Calculated properties

B4 Mn3 [Immm] | PBEsol | mean spin polarisation of a current that phonons alone scatter -36 % | largest spin polarisation along any direction of a current that phonons alone scatter 54 % | size of the mean spin polarisation of a current that phonons alone scatter 36 % | phonon-limited resistivity at 300 K along the best direction 28.51 μΩ cm